{"formula": "O dopant on the N sublattice at the (11-20)-plane 180° domain wall in wurtzite AlN", "case": "armchair inversion domain boundary, charge state +1, one defect per 107 Å² of wall area", "xc": "r2SCAN+rVV10", "distance from O to its nearest bonded neighbor at the lowest-energy domain-wall site [angstrom]": 1.90, "q_Bader(O) at the most stable domain-wall site [e]": -1.80, "minimum O bond length in the lower-energy domain [angstrom]": 1.95, "Bader charge on O in the energetically favored domain [e]": -1.80}